DFT results

Boltzmann equation in r2SCAN+U gives CuMgV2O7 (P2/c) a mean relative phonon linewidth at 300 K (r2SCAN+U) of 9.4 %.

Boltzmann equation in r2SCAN+U predicts that MgNi4O8 (R-3m) has a mean relative phonon linewidth at 300 K (r2SCAN+U) of 0.6 %.

Boltzmann equation in r2SCAN+U gives MnZrO3 (R-3) (temperature: 300) a mean relative phonon linewidth at 300 K (r2SCAN+U) of 2.7 % and an off-diagonal share of the phonon thermal conductivity at 300 K in an r2SCAN+U BTE calculation of 6.12 %.

Boltzmann equation in r2SCAN+U gives Cu2NiSiO5 (C2/m) a mean relative phonon linewidth at 300 K (r2SCAN+U) of 2.3 %.

Boltzmann equation in r2SCAN+U gives Lu3CuO6 (P-1) a mean relative phonon linewidth at 300 K (r2SCAN+U) of 2.7 % and a directionally averaged κ_L at 300 K (BTE, r2SCAN+U) of 7.66 W/m-K.

Boltzmann equation in r2SCAN+U predicts that Mn4OF6 (P4_2/nmc) has a mean relative phonon linewidth at 300 K (r2SCAN+U) of 9.2 %.

Boltzmann equation in r2SCAN+U gives Ni9O10 (P-1) a mean relative phonon linewidth at 300 K (r2SCAN+U) of 1.4 %.

Boltzmann equation in r2SCAN+U gives SrCu3Sn4O12 (Im-3) a mean relative phonon linewidth at 300 K (r2SCAN+U) of 1.1 %.

Boltzmann equation in r2SCAN+U predicts that GdTa3O9 (P21/m) (temperature: 300) has a mean relative phonon linewidth at 300 K (r2SCAN+U) of 2.0 % and an off-diagonal share of the phonon thermal conductivity at 300 K in an r2SCAN+U BTE calculation of 9.59 %.